Hf2MnRh (P4/mmm), Cu substituting for Mn, 1 in 8 by GGA-PBEsol => substitution energy E$_{sub}$ 0.61 eV
Cs$_2$OsCl$_5$Br (I4mm, No. 107), I$_{Br}$, 1 out of 4 by r²SCAN => substitution energy E$_{sub}$ 0.46 eV
Na$_2$GeS$_3$ (P2$_1$/c, No. 14), As$_{S}$ (5-fold site), 1 out of 12 by PBEsol+D3(BJ) (remark: doubtful: it includes the strain energy of another functional's geometry) => substitution energy E$_{sub}$ 2.84 eV
Au$_2$CuSn (R3m, No. 160), Li$_{Au}$ (10-fold site), 1 out of 16 by r²SCAN => substitution energy E$_{sub}$ -0.55 eV
scandium(III) sulfide (R$\bar{3}$, No. 148), Zr$_{Sc}$ (site 1 of 3), 1 out of 12 by MACE-MPA-0 (machine-learned potential) => substitution energy E$_{sub}$ 0.79 eV
Pt$_2$Te$_3$ (C2/m, No. 12), Ge$_{Pt}$ (next to 3 Pt and 3 Te), 1 out of 12 by HSE => substitution energy E$_{sub}$ 1.53 eV
MnPd$_6$In (P4/mmm, No. 123), Pb$_{In}$, 1 out of 4 by rMS-RPBEl (remark: doubtful: it includes the strain energy of another functional's geometry) => substitution energy E$_{sub}$ 0.76 eV
hafnia (Pca2$_1$, No. 29), Sn$_{Hf}$, 1 out of 8 by optB88-vdW (remark: doubtful: it includes the strain energy of another functional's geometry) => substitution energy E$_{sub}$ 6.35 eV
RhTi₂ (I4/mmm), K dopant on a Ti site, 1 in every 18 substituted by PET-OMat-S (machine-learned potential) => substitution energy E$_{sub}$ 5.35 eV
Ru2Al3 (I4/mmm), Ag substituting for Ru, 1 in 10 by GGA-PBEsol => substitution energy E$_{sub}$ 1.41 eV
PtTeSe$_4$ (C2/m, No. 12), P$_{Se}$ (2-fold site), 1 out of 24 by N12 (remark: doubtful: it includes the strain energy of another functional's geometry) => substitution energy E$_{sub}$ 0.42 eV
calcium stannate (R$\bar{3}$, No. 148), Na$_{Ca}$, 1 out of 8 by MACE-MPA-0 (machine-learned potential) => substitution energy E$_{sub}$ 3.46 eV
Zr$_4$NbC$_4$ (I4/m, No. 87), Ti$_{Zr}$, 1 out of 16 by GGA-PBEsol => substitution energy E$_{sub}$ 0.28 eV
Cd$_7$Se$_5$Te$_2$ (R3m, No. 160), Hg$_{Cd}$ (site 7 of 7), 1 out of 21 by MS-B86bl (remark: doubtful: it includes the strain energy of another functional's geometry) => substitution energy E$_{sub}$ 0.73 eV
Al$_2$PSb (I$\bar{4}$2d, No. 122), Se$_{Sb}$, 1 out of 10 by GGA-PBEsol (remark: doubtful) => substitution energy E$_{sub}$ -0.41 eV
Sr$_2$Au (I4/mcm, No. 140), Cu$_{Au}$, 1 out of 8 by BEEF-vdW (remark: doubtful: it includes the strain energy of another functional's geometry) => substitution energy E$_{sub}$ 1.51 eV